{"formula": "reaction Ir(MeCp)(cod)* → Ir(MeCp)* + cod* on Ir(111) precovered with 7.4 O per nm²", "case": "1.61 nm² cell, cod: 1,5-cyclooctadiene", "xc": "harmonic transition-state theory on RPBE//rev-vdW-DF2", "remark": "DFT didn't follow the whole path; may be too fast, as any rise to the separated fragments isn't counted", "log₁₀ of the reaction probability per gas-surface collision at 300 °C, without blocking by the layer": -23.8}
{"formula": "a-In–Ga–Zn–O with cation ratio In:Ga:Zn = 1:4:1", "case": "O atom (neighbours Ga at 1.82 Å (which has 4 O), Ga at 1.85 Å (4 O)), pristine, quenched model 6, 1 eV broadening, energies calibrated against the measured ZnO peak", "xc": "LAK with a full core hole on r2SCAN geometries", "remark": "not checked against measurements; a learned potential made the glass", "O K-edge σ_abs at peak 1 of 2 [Mb]": 1.30, "O K-edge XAS peak cross-section (peak 2 of 2) [Mb]": 0.47}
{"formula": "H-covered Si(100)-(2×1) at 1 ML (one H per dimer atom)", "case": "reaction Si-H* + Mn(iPr-amd)2 → Si-Mn(iPr-amd)* + HiPr-amd (ligand exchange on a hydrogen-ended surface; iPr-amd = N,N'-diisopropylacetamidinato), surface cell area 1.18 nm²", "xc": "HSE06-D3(BJ)//r2SCAN+rVV10", "remark": "not checked against measurements", "overall kinetic barrier for reaction and desorption (largest cumulative climb between any state and a later one) [eV]": 1.66}
{"formula": "a-InGaO (In:Ga = 1:2)", "case": "O atom (bonded to 1 In and 2 Ga; 3.42 Å from the defect) at an O vacancy (charge 0; the missing O was bonded to 2 In and 1 Ga; nearest metals In at 1.8 Å, Ga at 1.8 Å, In at 2.5 Å, Ga at 3.6 Å and Ga at 3.6 Å)", "xc": "LAK on r2SCAN geometries", "remark": "such values missed their lab check; a learned potential made the glass", "electric quadrupole coupling constant C_Q of the O-17 nucleus [MHz]": 3.80}
{"formula": "bare Rh(111) facet", "case": "reaction Me* → CH2* + H* (ligand's decomposition on a metal; following CH4 → Me* + H), surface cell area 0.99 nm²", "xc": "r2SCAN+rVV10", "remark": "r2SCAN+rVV10's magnetism here may be an artefact", "ΔZPE‡ from the initial state of the path [eV]": -0.11}
{"formula": "clean Si(001)-2×1 at an in-plane strain of +1.5%", "case": "reaction As (adatom) + Si (top layer) → As (top layer) + Si (adatom) (an adatom's exchange into the top layer), surface cell area 2.44 nm²", "xc": "RPBE//r2SCAN+rVV10", "remark": "not checked against measurements; a bare dimer is flat rather than buckled in some state; a structure isn't fully relaxed; on this stretched face a flat dimer may be lower; the path was followed in a higher electronic state", "reverse barrier (largest rise from a minimum to a saddle) [eV]": 1.58}
{"formula": "a-In2O3", "case": "In atom (neighbours O at 2.15, 2.20, 2.26, 2.32 and 2.38 Å; H at 1.80 Å; nearest metal In at 3.33 Å; 1.8 Å from the defect) at an O vacancy holding one H (charge +1; as H on metal; the missing O was bonded to 4 In; nearest metals In at 2.0 Å, In at 2.4 Å, In at 2.5 Å, In at 2.6 Å and In at 3.4 Å)", "xc": "HSE06 on r2SCAN geometries", "remark": "such values missed their lab check, which had only other elements; a learned potential made the glass", "¹¹⁵In nuclear quadrupole coupling constant (C_Q) [MHz]": -344, "EFG asymmetry parameter η": 0.57}
{"formula": "a-In–Ga–Zn–O with cation ratio In:Ga:Zn = 2:1:3", "case": "O atom (bonded to 4 Zn; 3.22 Å from the defect) at interstitial H (charge -1; as H on metal; nearest metals Zn at 1.7 Å, Zn at 1.9 Å, Zn at 2.5 Å, Zn at 2.8 Å and Zn at 3.1 Å)", "xc": "HSE06 on r2SCAN geometries", "remark": "such values missed their lab check; a learned potential made the glass; usually not the lowest form at this charge; includes a lasting rearrangement of the glass", "electric quadrupole coupling constant C_Q of the O-17 nucleus [MHz]": 3.13}
{"formula": "C diffusion along the coincidence interface of Mo(110) with N-terminated wurtzite AlN(000-1)", "case": "6:5 supercell match, relative rotation 19.5°, with the strain (1.4% and -0.6%) applied to AlN", "xc": "RPBE", "remark": "the same calculation in r2SCAN missed its lab check; an idealized interface; some host atoms leave their sites in the lowest form", "Q = E_f + E_m along [-111] (E_f = 0 if no defect must form) [eV]": 1.86, "Q = E_f + E_m along [1-12] (E_f = 0 if no defect must form) [eV]": 1.86, "activation energy in the easiest direction minus the bulk value [eV]": 0.62, "lowest grain-boundary diffusion activation energy relative to bulk, including the segregation energy [eV]": -0.56}
{"formula": "two-dimensional WSe2 monolayer", "case": "one impact of a neutral 25 eV Ar atom, perpendicular incidence, nominal impact point 0.1 Å from the midpoint of the top layer's widest interatomic gap, incidence axis 1.81 and 1.94 Å from Se atoms in that layer, T_s = 0 K, depth zero at the host's topmost atom and increasing into the bulk", "xc": "r2SCAN molecular dynamics", "remark": "one trajectory, not a mean", "potential energy gained by the system at time 1.2 fs [eV]": -0.02, "potential energy gained by the system at time 7.1 fs [eV]": 0.11, "potential energy gained by the system at time 13.1 fs [eV]": 0.92, "potential energy gained by the system at time 19.2 fs [eV]": 3.98, "potential energy gained by the system at time 26.1 fs [eV]": 10.62, "potential energy gained by the system at time 27.7 fs [eV]": 12.12}
{"formula": "a-GaZnO (Ga:Zn = 1:5)", "case": "O atom (bonded to 4 Zn; 3.96 Å from the defect) at interstitial H (charge -1; as H on metal; nearest metals Zn at 1.7 Å, Zn at 1.8 Å, Zn at 2.8 Å, Zn at 3.3 Å and Zn at 3.4 Å)", "xc": "LAK on r2SCAN geometries", "remark": "such values missed their lab check; a learned potential made the glass; usually not the lowest form at this charge", "electric quadrupole coupling constant C_Q of the O-17 nucleus [MHz]": -2.38}
{"formula": "interstitial H near the interface of HfO2/SiO2 on Si(110)", "case": "depth 6.5 Å in Si at interface 1 (top (110) Si face against SiO2), bonded to 2 Si in charge state +1 and to 1 Si in charge state -1", "xc": "hybrid DFT (HSE06)", "remark": "one site in one model; a metastable level; this method missed its lab check; includes rebonding", "vertical charge transition level above the Si VBM (charge -1 → 0) [eV]": 0.27, "reorganisation energy released in charge state 0 after vertical charge transition from -1 [eV]": 0.32, "mass-weighted atomic displacement on charge capture or emission, ΔQ (0/-1) [amu^½ Å]": 5.3}
{"formula": "4H-SiC", "sg": "P63mc", "case": "Ca on Si's site, 4H polytype, charge -1, spin 1/2, on the quasi-cubic site of Si, about Cs symmetry, nucleus: C with 4 Si at 1.87 to 1.90 Å, 2.73 Å from the atom with the most spin, mean of 2 alike", "xc": "r2SCAN on HSE06 geometries", "remark": "in a test radical the isotropic part was over 25% off the all-electron value", "¹³C isotropic hyperfine parameter a_iso [MHz]": 18.5, "¹³C anisotropic hyperfine parameter b (A∥ = a + 2b) [MHz]": 6.44}
{"formula": "HfZrO4", "sg": "Pc", "case": "N on O's site next to Y on Zr's site, an ordered alloy, in its lowest form at each charge", "xc": "hybrid DFT (HSE06)", "remark": "the supercell may bias an open shell's anisotropy; not checked against measurements", "formation energy change ΔE_form at the VBM for defect charge +1 and a -1.5% hydrostatic change in cell volume [meV]": 230, "formation energy change ΔE_form at the VBM for defect charge +1 and a +1.5% hydrostatic change in cell volume [meV]": -227, "strain-induced shift in formation energy under -2% in-plane biaxial strain on (001), q = +1, E_F = E_VBM [meV]": 399, "strain-induced shift in formation energy under +2% in-plane biaxial strain on (001), q = +1, E_F = E_VBM [meV]": -375, "change in defect formation energy at -1% strain under uniaxial stress along [100], charge state +1, Fermi level at the VBM [meV]": 16, "change in defect formation energy at +1% strain under uniaxial stress along [100], charge state +1, Fermi level at the VBM [meV]": -16}
{"formula": "zinc-blende CdTe", "case": "Vac_Te–H_i pair, charge -1, atom: Cd with 1 Cd at 2.77 Å and 3 Te at 2.94 to 3.25 Å, 2.2 Å from the defect", "xc": "r2SCAN ΔSCF", "remark": "such values missed their lab check, which had only other elements", "ΔE_B(Cd 3d) relative to the perfect crystal [eV]": -0.62, "initial-state Cd 3d binding-energy shift with respect to the pristine crystal [eV]": -0.57, "final-state contribution to the Cd 3d core-level shift relative to the perfect crystal [eV]": -0.05}
{"formula": "O-deficient, Gd-doped monoclinic Hf0.75Zr0.25O2 (P21/c), 6.25% of cation sites holding Gd and 1.56% of O sites empty for charge neutrality", "case": "0 GPa, Hf23Zr7Gd2O63 quasirandom supercell, single configuration", "xc": "DFT (LDA)", "remark": "not checked against measurements", "tr(ε_∞)/3": 4.98}
{"formula": "GeSe (amorphous)", "case": "reaction Ge-Ge + HF → Ge-F + H-Ge of one molecule with one Ge-Ge bond, cleaving one typical 2.55 Å bond, attacked Ge center with 2 Se and 2 Ge ligands, leaving Ge with 3 Se and 1 Ge, angles to the bond at the leaving atom 105°, 115° and 132°", "xc": "r2SCAN+rVV10", "remark": "this method missed its lab check on reaction energies; a learned potential made the glass", "reaction energy relative to the gas-phase molecule and the pristine glass (negative = exothermic) [eV]": 0.06}
{"formula": "MgZnO2 (Pmc21) with Mo on 12.5% of the Mg sites (2.6×10²¹ cm⁻³)", "case": "ordered alloy, periodic array of neutral dopants, at the undoped r2SCAN lattice, site symmetry 1, no spin-orbit coupling", "xc": "HSE06 on r2SCAN geometries", "remark": "not checked against measurements; the host is distorted throughout the cell; another form is close in energy, and other methods may prefer it", "computed mean energy of the lowest majority-channel dopant-induced gap band relative to the valence-band maximum [eV]": 1.83, "computed minimum energy of the lowest spin-majority impurity band in the band gap, measured from the valence band maximum [eV]": 1.81, "computed top of the lowest majority-spin impurity band in the gap above the valence band edge [eV]": 1.85, "occupancy f of the lowest majority-spin impurity band (IB) in the gap [%]": 100, "Mo character of the lowest majority spin in-gap impurity band [%]": 76, "weight on atoms neighboring Mo of the lowest majority-spin impurity band in the band gap [%]": 17}
{"formula": "amorphous In-Ga-Zn oxide (In:Ga:Zn = 1:2:1)", "case": "O atom (bonded to 1 In, 1 Ga and 1 Zn; 3.17 Å from the defect) at an O vacancy (charge +2; the missing O was bonded to 2 Ga and 1 Zn; nearest metals Zn at 2.1 Å, Ga at 2.3 Å, Ga at 2.9 Å, Ga at 3.0 Å and Zn at 3.7 Å)", "xc": "DFT (r2SCAN)", "remark": "not checked against measurements; a learned potential made the glass; without the cell's charged background, about 0.2 eV higher per unit of positive charge; with the core hole its sign may differ", "O 1s XPS binding energy shift (initial-state approximation) referenced to the mean of all O sites in the defect-free film [eV]": 0.33, "O 1s binding energy shift in the initial-state approximation, relative to the same atom without the defect [eV]": -0.11}
{"formula": "zinc-blende GaAs", "sg": "F-43m", "case": "B_As, charge -2, Td symmetry, atom: the defect's B, with 4 Ga as neighbours", "xc": "DFT (r2SCAN)", "Einstein frequency along the stiffest axis (all other atoms fixed) [cm⁻¹]": 567, "Einstein wavenumber along the intermediate principal axis (all other atoms fixed) [cm⁻¹]": 567, "Einstein wavenumber along the softest principal axis (all other atoms fixed) [cm⁻¹]": 567}
{"formula": "lattice diffusion of Zn in Ru", "xc": "RPBE", "remark": "the same calculation in r2SCAN missed its lab check", "Q (formation + migration) [eV]": 4.41}
{"formula": "MoN", "sg": "Pnma", "case": "C trapped at a vacancy of N, C coordinated by 6 Mo", "xc": "DFT (r2SCAN)", "energy quantum of the softest of the three localised carbon vibrations with the host held fixed [meV]": 71, "second-lowest of the three local vibrational mode energies of C (host atoms fixed) [meV]": 73, "highest C vibrational frequency ħω in the rigid-lattice approximation [meV]": 86}
{"formula": "pristine TiN(100)", "case": "one impact of a neutral 25 eV Xe atom, perpendicular incidence, aimed at a spot 0.1 Å from the uppermost Ti, trajectory missing an Ti at 0.2 Å depth by 0.10 Å and an N at 2.2 Å depth by 0.10 Å, substrate temperature 0 K, depths below the highest host atom, negative above it", "xc": "r2SCAN molecular dynamics", "remark": "one trajectory, not a mean", "total kinetic energy of the slab atoms after 61.8 fs [eV]": 9.23, "total kinetic energy of the slab atoms after 102.6 fs [eV]": 5.87, "total kinetic energy of the slab atoms after 157.2 fs [eV]": 8.55, "total kinetic energy of the slab atoms after 177 fs [eV]": 8.15, "total kinetic energy of the slab atoms after 196.6 fs [eV]": 6.25, "total kinetic energy of the slab atoms after 234.9 fs [eV]": 5.26}
{"formula": "gas-phase dissociation SbMe2(NEtMe) → SbMe2 + NEtMe", "xc": "PBE0-D3(BJ)//ωB97X-D3(BJ)", "remark": "not checked against measurements", "bond dissociation energy D_0 [eV]": 2.09}
{"formula": "Ta(CH3O)4(NH2)(ads) → Ta(CH3O)4(NH)(ads) + H(ads) on ε-TaN(10-11) (N termination)", "xc": "r2SCAN+rVV10//rev-vdW-DF2", "remark": "this method puts whole depositions too far uphill; a bond is so stretched that an adsorbate may be little more than its pieces", "reaction energy at infinite separation of the adsorbed species [eV]": -1.08}
{"formula": "amorphous Si2N2O", "case": "reaction Si-N + H2S → Si-SH + H-N of one molecule with one Si-N bond, at one 1.72 Å bond picked for a low transition state, with the attacked Si bonded to 1 O and 3 N, and the leaving N to 3 Si at angles of 87° and 122° to the bond, at the transition state", "xc": "r2SCAN+rVV10", "remark": "a learned potential made the glass; the attacked bond doesn't fully break", "net charge on the attacked Si by Bader partitioning [e]": 3.08, "Bader charge on the leaving N atom [e]": -2.10, "partial charge (Bader) on the molecule's S [e]": -0.51, "QTAIM charge of the transferred H atom [e]": 0.46}
{"formula": "reaction Ni(Me-amd)2* + H* → Ni(Me-amd)* + HMe-amd* on Ni(111)", "case": "HMe-amd: N,N'-dimethylacetamidine, Me-amd: N,N'-dimethylacetamidinate", "xc": "rev-vdW-DF2", "remark": "this method missed its lab check; the saddle is only one stage's, and another may be higher; DFT didn't follow the whole path", "activation barrier with respect to the separately adsorbed reactants [eV]": 1.54}
{"formula": "pristine Ge(100) in the p(2×2) buckled-dimer reconstruction after an uptake of 3.1 O atoms nm⁻²", "case": "recoil ejection of Ge from the surface, kick along the outward normal to the Ge atom, which has 1 Ge-Ge and 3 Ge-O bonds to the surface and is outermost, 1.28 nm² cell at 0 K", "xc": "r2SCAN molecular dynamics", "remark": "this method missed its lab check on differences between elements' cohesive energies; may be off, as the trajectory didn't conserve energy well", "recoil ejection threshold for Ge leaving as GeO [eV]": 4.21}
{"formula": "the reaction MoF5* + SiI3* → MoF4* + SiFI3* on Si-terminated Mo5Si3(110)", "xc": "harmonic transition-state theory on rev-vdW-DF2", "remark": "this method missed its lab check on barriers; a lower minimum than the products' lies just after the saddle", "300 °C reverse rate constant per site at unit coverages, log10(k/s⁻¹)": 13.1}
{"formula": "gas-phase proton-transfer reaction SiH(CH3)2(NH2) + NH3 → SiH(CH3)(NH2)2 + CH4", "xc": "transition-state theory with Eckart tunneling on PW6B95-D3(BJ)//ωB97X-D3(BJ)", "remark": "the same calculation in ωB97M-V missed its lab check on rates", "log10 of the bimolecular rate constant in cm³/(molecule·s) at 100 °C (high-pressure limit)": -39.2, "log10 of the bimolecular rate constant in cm³/(molecule·s) at 200 °C (high-pressure limit)": -33.9, "log10 of the bimolecular rate constant in cm³/(molecule·s) at 300 °C (high-pressure limit)": -30.4, "log10 of the bimolecular rate constant in cm³/(molecule·s) at 400 °C (high-pressure limit)": -27.9}
{"formula": "clean m-ZrO2(-111)", "case": "O atom (bonded to H and O, and to Zr of the surface; donating an H bond to O) of intact adsorbed H2O2, adsorbed at an areal density of 0.75/nm²", "xc": "HSE06 ΔSCF on r2SCAN+rVV10 geometries", "remark": "not checked against measurements; at best metastable, as a reacted form is lower; less sure, as electrons probably drifted into a level that the hole pulls down", "O 1s core-level shift (CLS) referenced to the O with H and O as bonded neighbors in isolated gas-phase H2O2 [eV]": -2.33}
{"formula": "Y–Ti co-doped polar o-phase HfO2 (Pca2_1) with Y on 12.5% and Ti on 6.25% of cation sites, compensated by vacancies on 3.12% of O sites", "case": "stress-free boundary conditions, one quasirandom Hf26Y4Ti2O62 simulation cell, whole-cell polarization switching that swaps polar and spacer layers", "xc": "DFT (PBEsol)", "remark": "not checked against measurements; the polar phase is strongly distorted", "energy barrier for polarization reversal [meV per formula unit]": 55.9, "ΔE(reversed − initial), same dopant site occupancy [meV per formula unit]": 48.6, "P_s along c (ΔP/2) [μC/cm²]": 40.4}